{"formula": "CsZnBiF₆", "sg": "P312", "xc": "r2SCAN", "theoretical Eg^dir [eV]": 5.224}